Simulation summary

When a single vacancy in diamond-cubic germanium (space group Fd-3m, #227) (at the measured lattice, charge -2, spin 1, about C3v symmetry, nucleus: Ge with 4 Ge at 2.45 to 2.47 Å, 4.27 Å from the atom with the most spin, mean of 6 alike) is calculated with PBEsol on HSE06 geometries (remark: the ground state is unsure; probably depends on the cell's size; sensitive to the k-mesh; the isotropic part lacks core polarization), the isotropic ⁷³Ge hyperfine constant is -2.86 MHz and the uniaxial part (A∥ − A_iso)/2 of the Ge-73 hyperfine tensor is -0.89 MHz.

When the Mg–Br pair (neutral atoms, isolated) (lowest-energy state found, zero impact parameter, as a function of c.m. collision energy) is calculated with scalar-relativistic PBE0 (remark: not checked against measurements), the r_min at 3000 eV is 0.312 Å.

We ran GGA-PBEsol on the band of the symmetric C-H stretch of CH2 bonded to C and S (one mode per cell) at the reacting site after the step EtSH → SEt* + H* (EtSH dissociates at a bond to H) on Mo(110) (clean) (1.1 nm² supercell) (remark: such values missed their lab check in r2SCAN+rVV10; the product may have lower forms) and found that its harmonic vibrational frequency is 2976 1/cm.

We ran PBEsol on HSE06 geometries on P on C's site next to interstitial H in 4H-SiC (space group P63mc) (4H polytype, charge +1, spin 1/2, on the hexagonal site of C, about Cs symmetry, nucleus: P with 1 H at 1.72 Å and 4 Si at 2.15 to 2.18 Å, part of the defect, 1.72 Å from the atom with the most spin) (remark: this charge is never the stable one; the isotropic part lacks core polarization; in a test radical the isotropic part was over 25% off the all-electron value) and found that its A_iso(³¹P) is 146 MHz and its b(³¹P) (A∥ = a + 2b) is 20.4 MHz.

When an In atom (bonded to 5 O; 2.69 Å from the defect) at interstitial H (charge -1; as a hydroxyl; nearest metals Zn at 2.3 Å, Zn at 2.3 Å, Zn at 2.5 Å, In at 2.7 Å and In at 3.1 Å) in amorphous phase of In-Ga-Zn-O with 4:2:3 cation stoichiometry is calculated with HSE06 on r2SCAN geometries (remark: such values missed their lab check, which had only other elements; a learned potential made the glass; it may ionize in a larger cell; metals trap two of the electrons, and in HSE06 such forms are almost never as stable as charge +1), the nuclear quadrupole interaction constant C_Q(¹¹⁵In) is 210 MHz.

We ran RPBE//rev-vdW-DF2 on the reaction Ru(chd)* → Ru* + chd* on Ru(10-11) (chd: 1,3-cyclohexadiene) (remark: this method puts whole depositions too far uphill) and found that its ΔrE for separately adsorbed species is 0.17 eV.

When the Se–Lu pair (neutral atoms, isolated) (lowest-energy state found, with respect to the isolated atoms) is calculated with scalar-relativistic r2SCAN (remark: not checked against measurements), the interaction potential at an internuclear distance of 0.8 Å is 489.5 eV, the interaction potential at an internuclear distance of 0.9 Å is 300.8 eV, the interaction potential at an internuclear distance of 1 Å is 188.8 eV, the interaction potential at an internuclear distance of 1.1 Å is 119.9 eV, the interaction potential at an internuclear distance of 1.2 Å is 77.10 eV and the interaction potential at an internuclear distance of 1.3 Å is 49.99 eV.

When the band of the bend of OH bonded to two Al (the 3rd highest in wavenumber of 3 such; one mode per cell) at the reacting site before the step O-H* + HfCl4 → O-HfCl3* + HCl on hydroxylated α-Al2O3(0001) surface with 15.3 bridging OH groups per nm² (1.4 nm² supercell) is calculated with r2SCAN+rVV10 (remark: not checked against measurements; less sure, as it couples to atoms that were held), the IIR per cell (E ⊥ surface) is 2.2 km/mol.

When the N vacancy at the threading screw (c-type) dislocation in AlN (space group P63mc) (Burgers vector [0001], line along [0001], lowest core structure found, one defect per 10.0 Å of line) is calculated with HSE06 on r2SCAN geometries (remark: not checked against measurements), the ε(+1/0) − E_VBM in the bulk is 4.23 eV, the ε(0/-1) − E_VBM in the bulk is 4.75 eV and the ε(-1/-2) − E_VBM in the bulk is 5.45 eV.

When AlMeCl2 adsorbed on α-quartz SiO2(0001) with 9.7 geminal silanols per nm² (associative (non-dissociative) adsorption at 0.70 nm⁻²) is calculated with r2SCAN+rVV10, the shortest adsorbate–surface Al–O distance is 1.90 Å, the min. d(H···Cl), H-bond with surface O-H as the donor is 2.16 Å, the maximum change in Al–Cl bond length upon adsorption is 0.074 Å, the maximum change in Al–C bond length upon adsorption is 0.007 Å and the maximum change in C–H bond length upon adsorption is 0.004 Å.

When a free-standing 1.9 nm thick (110) film of cubic ruthenium aluminide (RuAl) (space group Pm-3m, #221) (9 atomic planes, ordered array of 7.9 H adatoms per nm² on the upper surface, at 300 K, current flow in the [001] direction) is calculated with PBEsol on rescaled r2SCAN geometries (remark: not checked against measurements; a slightly lower magnetic state may exist; for the clean film: functionals differ widely on its moments), the ballistic conductance normalised by that of the bare film for the same transport direction is 0.930.

We ran r2SCAN + T-matrix and Boltzmann transport on a Ta substitutional on Ge in zinc-blende Ge0.5Si0.5 (ordered structure, charge state -1, 2 unpaired electrons, free-carrier scattering neglected) (remark: this method missed its lab check on dopants that give free carriers; leaves out scattering by the defect's spin or reorientation; the real, disordered material conducts heat much less well) and found that its κ_lat(300 K) at a defect concentration of 1×10¹⁷ cm⁻³ is 126 W/mK, its phononic thermal conductivity at 300 K with 1 × 10¹⁸ defects per cubic centimeter is 117 W/mK, its lattice thermal conductivity at 300 K for a defect concentration of 1 × 10¹⁹ cm⁻³ is 83.1 W/mK, its phonon thermal conductivity at 300 K and a defect density of 1 × 10²⁰ cm⁻³ is 38.0 W/mK and its phonon heat conductivity for 1 × 10²¹ defects per cubic centimeter at 300 K is 12.9 W/mK.